Computed values

| crystal | symmetry | theory | result |
|---|---|---|---|
| Ti₄Co₃ | R3̄, rhombohedral | DFT-r2SCAN | mean Bader effective charge QB of Ti 1.10 e; mean Bader effective charge QB of Co -1.46 e |
| Mn₉Au₃₁ | P4/m, tetragonal | DFT-r2SCAN | density of states at the Fermi energy 0.31 per eV per atom |
| La₂PS | Pmmn, orthorhombic | r2SCAN+rVV10 | position of the reflectivity dip 750 nm; reflectance at the dip 2 % |
| Ti₄MoIr₃ | I4/mmm, tetragonal | DFT-r2SCAN | minimum titanium–iridium bond distance d_min 2.68 angstrom; minimum titanium–molybdenum bond distance d_min 2.68 angstrom |